| Compound | System | Method | Remark | In 3d core-level binding energy shift relative to the In average in the defect-free film [eV] |
|---|---|---|---|---|
| InGaZnO4 in the amorphous phase | In atom (neighbours O at 2.06, 2.09, 2.12 and 2.22 Å; H at 1.82 Å; nearest metal In at 3.20 Å; 1.82 Å from the defect) at an O vacancy holding two H (charge 0; as one H on metal and a hydroxyl; the missing O was bonded to 3 In; nearest metals In at 2.0 Å, In at 2.1 Å, In at 2.3 Å, Zn at 3.0 Å and Zn at 3.2 Å) | r2SCAN ΔSCF | not checked against measurements; a learned potential made the glass; it may ionize in a larger cell; includes a lasting rearrangement of the glass | -0.09 |